DFT results

With r²SCAN+rVV10, we obtain for Ca2IBr3 (space group #166) a layer thickness d (between outermost atomic centres) of 3.80 angstrom, a layer strain upon isolation from the bulk of -0.2 %, a bulk interlayer spacing of 6.54 angstrom and a nearest atom-pair distance across the interlayer gap of 4.01 angstrom.

With r²SCAN+U, we obtain for the CaCrP2O7 (001) surface (space group #2) (outermost layer CaO, subsurface O, from the bulk band edges) an electron affinity χ of 2.90 eV.

Calculations on a v_Ni^{0} center in NbNi4P16 (niobium nickel phosphide) (space group #15) (Wyckoff site 8f, x = 0.25, y = 0.06, z = 0.13, Ni-rich chemical potential) with r²SCAN yield an E_f (unrelaxed) of 3.25 eV and a change in total magnetic moment of 0.0 μ_B.

Calculations on a Bi_Ag center in AgBi2InS5 (silver bismuth indium sulfide) (space group #36) (under the most favorable growth conditions for the defect) with r²SCAN with HSE06 band edges yield a charge-state +2 formation energy (E_F at the VB maximum) of -1.22 eV, a charge-state +1 formation energy (E_F at the VB maximum) of 0.42 eV, a charge-state 0 formation energy (E_F at the VB maximum) of 2.04 eV, a charge-state -1 formation energy (E_F at the VB maximum) of 3.35 eV, a charge-state -2 formation energy (E_F at the VB maximum) of 4.66 eV and a charge-state -3 formation energy (E_F at the VB maximum) of 6.68 eV.

With HSE06, we obtain for a randomly mixed alloy of WxMo1−xS2 (x = 0.119) (space group #194) a computed E_g of 1.47 eV.

Calculations on the (110) surface of Sr4CaO5 (space group I4/m) (ending in SrO over CaO, from the bulk band edges) with HSE06 yield an electron affinity χ of -0.35 eV.

Calculations on the (101) surface of NaCdSb (sodium cadmium antimonide) (space group #62) (outermost layer NaSb, subsurface Na) with r²SCAN+rVV10 yield a computed band gap at the surface of 0.40 eV.

Calculations on the (130) surface of LuNiSn4 (space group Cmmm) (ending in half a plane of Sn over Sn and Sn) with r²SCAN yield a change in distance of the outermost Sn atoms from the slab midplane on relaxation of 0.30 angstrom.

With r²SCAN, we obtain for the (10-11) surface of BiNi2SnO6 (space group R3) (ending in half a plane of Bi over O) an average surface energy of the two slab faces of 1.17 J m-2 and a mean tensile surface stress averaged over in-plane directions of 1.2 N/m.

With HSE06, we obtain for La on Ca's site in CaAl2Te4 (space group P4/nbm) (remark: further charges may be stable) a (+/0) CTL above the VBM of 1.95 eV and a (+/0) CTL below the CBM of 0.03 eV.

With r²SCAN, we obtain for a randomly mixed alloy of AgAl(S1−xSex)2 (x = 0.896) (space group #122) a ΔH_mix of 2.0 meV/atom, a ΔH_mix/[x(1 − x)] of 0.042 eV per shared site, a density ρ of 4.85 g/cc and a volume in excess of the Vegard's law prediction of -0.1 %.

Calculations on a Se_O center in La2SiO4Se (space group #57) (Wyckoff position 8e (0.45, 0.23, 0.62), at the chemical potential limit most favorable to the defect) with r²SCAN with HSE06 band edges (remark: further charges may be stable) yield a formation energy with the Fermi level at midgap of 2.71 eV.

Calculations on Si vacancy in orthorhombic ZnSiN2 (space group Pna21) with HSE06 (remark: further charges may be stable) yield a (+/0) CTL above the VBM of 1.99 eV, a (+/0) CTL below the CBM of 2.84 eV, a (0/3−) CTL above the VBM of 2.15 eV, a (0/3−) CTL below the CBM of 2.68 eV, a (3−/4−) CTL above the VBM of 3.62 eV and a (3−/4−) CTL below the CBM of 1.21 eV.

Calculations on a N_i center in 4H-carborundum with HSE06 yield a no-phonon line energy for hole trapping by the defect in charge state -1 of 2.08 eV, a reorganization energy for hole capture by the q = -1 defect of 1.34 eV, an average phonon energy ⟨ħω⟩ for hole trapping at a defect of charge -1 of 61 meV and a classical activation energy for non-radiative capture of a hole by the defect with charge -1 of 0.10 eV.

With r²SCAN, we obtain for the (0001) surface of NiNb4S8 (nickel niobium sulfide) (space group #194) (outermost layer half a plane of Ni, subsurface 4 S) a direction-averaged surface stress (tensile positive) of -0.3 N/m.

Calculations on a H_i center in Cu2ScGaO4 (copper scandium gallium oxide) (space group #164) (under the most favorable growth conditions for the defect) with r²SCAN with HSE06 band edges yield a formation energy with the Fermi level at midgap of 1.71 eV.